compound; space group; functional; result
half-Heusler TiPtSb; -; r²SCAN; "spectral bandwidth of optical hyperbolicity 0.00 eV; 633 nm reflectivity contrast between light polarizations 0 points; ratio of the second-largest to the largest principal plasma energy 1"
Zr2CBi2; R-3m, #166; r2SCAN+rVV10; "spectral bandwidth of optical hyperbolicity 0.28 eV; metric chroma (C*) 4; lightness in CIE L*a*b* colour space 79; a* -4; b* component in CIE L*a*b* color space 2; plasma energy (minimum over polarisation directions) 0.79 eV"
CaY2Te3; P63/mmc; r2SCAN+rVV10; "spectral bandwidth of optical hyperbolicity 0.00 eV; metric chroma (C*) 15; lightness in CIE L*a*b* colour space 45; a* 13; b* component in CIE L*a*b* color space -8; plasma energy (minimum over polarisation directions) 2.93 eV"
BaAu2Sn2; P4/nmm, #129; r²SCAN; "spectral bandwidth of optical hyperbolicity 0.00 eV; metric chroma (C*) 3; lightness in CIE L*a*b* colour space 77; a* 3; b* component in CIE L*a*b* color space 2; plasma energy (minimum over polarisation directions) 3.62 eV"